| compound | space group | system | theory | remark | site energy referenced to the most favourable on-terrace adatom site [eV] |
|---|---|---|---|---|---|
| Ni | Fm-3m | solute Cd on the (111) surface, unreconstructed, with the B step (close-packed, with a triangular microfacet), on the vicinal (332) surface with terraces 11.3 Å wide, one Cd per 7.3 Å of step, with Cd as an adatom on the terrace, in an fcc hollow | PBEsol | not checked against measurements; on a coarse k-mesh | 0.00 |
| Cu | Fm-3m, cubic | molybdenum as a solute on the (111) face, unreconstructed, with the A step (close-packed, with a square microfacet), on the vicinal (557) surface with terraces 12.4 Å wide, one Mo per 7.6 Å of step, with Mo as an adatom on the terrace, in an hcp hollow | PBEsol | not checked against measurements; on a coarse k-mesh | 0.02 |